r2SCAN+D4 run on GaAl5PAs5 (Pmm2, #25), V_As^0 center (site 4 of 5), 24-site supercell, all Δμ = 0 relative to the elemental phases finished: defect formation energy = 4.3 eV
DFT-LDA run on TiW2 (I4/mmm), (100) surface, 11.0 Å film finished: work function = 4.2 eV